Calculated properties

formula	space group	functional	remark	result
La2Na3PuS6	C2/m	r²SCAN+rVV10	-	magnetisation 0.20 T
CuRhSrZn	R3m	r2SCAN meta-GGA	-	reflectance (450 nm) 49 %; reflectance (550 nm) 52 %; reflectance (633 nm) 52 %; reflectance (650 nm) 52 %
B7Co4Ta3	Cmcm	r2SCAN meta-GGA	-	net spin moment (with spin-orbit coupling) 1.09 μB per formula unit
Al2NSc6	Fm-3m	r2SCAN meta-GGA	metallic, and in good metals electrons carry most of the heat	bulk over shear modulus 1.52; longitudinal sound speed 6.95 km/s; transverse sound speed 4.11 km/s; mean sound speed 4.56 km/s; Debye temperature 505 K; minimum lattice thermal conductivity 1.2 W/(m K)